Computed values

Ti at the symmetric Σ5 (210)[001] tilt GB in Mo (bcc), substituting for Mo, 1.13 solute atoms per nm² by r2SCAN + Landauer transport (remark: this method missed its lab check on pure metals' clean boundaries; the solute hardly binds there; the solute's site lies off the boundary plane; may not be converged) → RA_doped − RA_clean 0.034 fΩ m², AR 0.980 fΩ m², average reflection probability R 54.3 %, Landauer conductance per unit area 0.5540 ×10¹⁵ S/m²